## wurtzite ZnO with Zr on 2.08% of the cation sites and compensating vacancies on 2.08% of the cation sites, stress-free, one quasi-random Zn46ZrO48 cell
DFT-LDA results
remark: not checked against measurements
static relative permittivity εr normal to c at constant strain: 9.48
static dielectric constant along c at fixed strain: 11.59

## wurtzite GaN co-doped with Ca (25% of cation sites) and Nb (12.5% of cation sites), stress-free, one quasi-random Ga30Ca12Nb6N48 cell
HSE results
remark: not checked against measurements
static relative permittivity εr normal to c at constant strain: 11.83
static dielectric constant along c at fixed strain: 14.24